First-principles data

When Hf-doped rocksalt ZnO with Hf on 2.08% of cation sites and charge-compensating cation vacancies on 2.08% (stress-free, one quasi-random Zn46HfO48 cell) is calculated with HSE06 on r²SCAN+rVV10 geometries (remark: not checked against measurements), the valence band edge relative to the wurtzite VBM, with levels aligned at the anions is -0.24 eV and the ΔE_c relative to wurtzite (anion-aligned) is 0.23 eV.
When rock salt GaN with Ca on 4.17% of the cation sites and Ge on 4.17% of the cation sites (stress-free, one quasi-random Ga44Ca2Ge2N48 cell) is calculated with HSE06 on r²SCAN+rVV10 geometries (remark: not checked against measurements), the valence band edge relative to the wurtzite VBM, with levels aligned at the anions is 0.14 eV and the ΔE_c relative to wurtzite (anion-aligned) is -1.30 eV.